Simulation summary

KEu(CO3)2 [C2/c, No. 15] by r²SCAN -> mean Bader charge (K) 0.89 e, mean Bader charge (Eu) 2.20 e, mean Bader charge (C) 2.37 e, mean Bader charge (O) -1.30 e
Ca2Mn2O5 [Cm] by r2SCAN+U -> mean Bader charge (Ca) 1.59 e, mean Bader charge (Mn) 1.73 e, mean Bader charge (O) -1.33 e